Formula  System  Functional  Remark  FWHM at 0 K of the luminescence from electron capture by a centre of charge +3 [eV]
monoclinic HfO2  H interstitial defect neighboring W at the Hf position, net spin 0 μB at charge +3 and 1 μB at charge +2  DD-r2SCAN  the pair isn't bound at some charges; such values missed their lab check  0.57